Simulation summary

When DyRh3B2 [P6/mmm] is calculated with DFT-r2SCAN, the E_form is -0.79 eV per atom.
We ran DFT-r2SCAN on a (1 1 3)-oriented Pt5GaP surface [#123] and found that its γ_surf is 1.53 J/m2.
When a (01-12)-oriented PbMgF6 surface [#148] is calculated with DFT-r2SCAN, the ΔE_ads(CO) with the XC functional of this run is -0.51 eV.
We ran DFT-r2SCAN on CeRuGe [#129] and found that its site magnetic moment (max.) is 0.94 μB, its μ_0M_s is 0.22 T, its absolute DOS spin polarization at EF is 22 % and its energy advantage of parallel spin alignment over the best alternative arrangement is 2 meV per magnetic atom.
We ran DFT-r2SCAN on ZnAl2O4 spinel [Fd-3m] and found that its EST (hole) is 0.22 eV and its separation between the STH level and the top of the valence band is 0.99 eV.
We ran DFT-r2SCAN on NaVO2(OH)2 [#60] and found that its energy gain on self-trapping of an excess electron is 1.54 eV, its electron polaron level below the CBM is 2.74 eV and its energy level below the CBM of an electron self-trapped on V is 2.74 eV.
We ran r2SCAN on CdTe, doped with 10^16.7 cm⁻³ Li, grown at 1000 °C with anion share 0.6 and found that its common logarithm of the number of holes per cubic centimeter is 18.45, its acceptor ionization energy is 0.0498 eV, its log₁₀ solid solubility (cm⁻³) is 21.39 and its supersaturation (μ − μ_sat) is -1.27 eV.
We ran r2SCAN+rVV10 on the (1 0 0) facet of demicheleite-(Cl) (BiSCl) [#62] and found that its ionization potential (IP) is 7.23 eV.